First-principles data

crystal, space group, case, theory, remark, gallium-69 hyperfine parameter along the principal axis of weakest coupling [MHz], gallium-69 hyperfine parameter along the principal axis of second-strongest coupling [MHz], principal value of A(⁶⁹Ga) with the greatest magnitude [MHz]
wurtzite GaN, #186, "lithium interstitial paired with gallium-site lithium, charge +1, spin 1, about Cs symmetry, nucleus: Ga with 4 N at 1.93 to 1.94 Å, 1.94 Å from the atom with the most spin", HSE06, the isotropic part lacks core polarization, -44.7, -46.4, -47.5